Simulation summary

- amorphous SiO2 surface with an OH density of 4.1 nm⁻², reaction [C2H3O2]* + Mo(cht)(CO)3 → [C2H3O2]Mo(cht)(CO)2* + CO (Mo(cht)(CO)3 = tricarbonyl(cycloheptatriene)molybdenum) at a full inhibitor layer of acetic acid (bound by AcOH + OH* → C2H3O2* + H2O; 3.4 per nm²), 1.45 nm² cell, gas at 10 Pa: transition-state theory on rev-vdW-DF2//r²SCAN+rVV10 (remark: not checked against measurements; an unconfirmed saddle; one patch of a glass that a learned potential made; the slab has a lower form; with estimated vibrations) Arrhenius activation energy of the reaction from the adsorbed state (250 °C) 1.51 eV, log10 of the rate constant of the reaction from the adsorbed state in s⁻¹ (250 °C) -1.4, log10 of the reverse rate constant in s⁻¹ (250 °C) 8.4, log10 of the reaction probability per collision (250 °C) -14.3